{"compound": "trigonal Al3SbTe6", "space_group": "P-31c", "method": "r2SCAN+rVV10", "volume [Å³/atom]": 42}
{"compound": "monoclinic CsAs3O6", "space_group": "P21", "method": "HSEsol", "volume [Å³/atom]": 20}
{"compound": "Si3C3H4", "space_group": "Imm2", "method": "r2SCAN", "volume [Å³/atom]": 11}
{"compound": "CdZn2BeS4", "space_group": "I-42m", "method": "r2SCAN+rVV10", "volume [Å³/atom]": 19}
{"compound": "Ce2AsO2", "space_group": "P63/mmc", "method": "r2SCAN", "volume [Å³/atom]": 19}
{"compound": "tetragonal SrAl2Te4", "space_group": "P4/nbm", "method": "r2SCAN+rVV10", "volume [Å³/atom]": 33}
{"compound": "trigonal ScHf2N", "space_group": "P3m1", "method": "r2SCAN", "volume [Å³/atom]": 17}
{"compound": "Cs2Na3WAs3Se", "space_group": "P21/c", "method": "r2SCAN", "volume [Å³/atom]": 33}
{"compound": "TlIn6Al8IrO24", "space_group": "P2/m", "method": "r2SCANh", "volume [Å³/atom]": 11}
{"compound": "Ag3Cu4O8", "space_group": "P-1", "method": "r2SCAN", "volume [Å³/atom]": 12}
{"compound": "triclinic La2MgScSiN5", "space_group": "P-1", "method": "r2SCAN+rVV10", "volume [Å³/atom]": 13}
{"compound": "orthorhombic Ra2Ba2O(O2)3", "space_group": "Pmma", "method": "r2SCAN+rVV10", "volume [Å³/atom]": 18}